First-principles data

PBEsol predicts that the band of the Si-O stretch of OH bonded to Si (mixed with the motion of the slab's own bonds; bend of OH bonded to Si; the higher in wavenumber of 2 such; 6 modes per cell) at the reacting site before the step O-MoOCl3* + NH3 → O-MoOCl2(NH2)* + HCl (earlier: MoOCl4 binds at O-H and loses Cl as HCl) on α-cristobalite SiO2(101) with 4.9 single silanols per nm² (1.6 nm² cell) (remark: not checked against measurements) has an infrared intensity per cell for polarization perpendicular to the surface of 570 km/mol.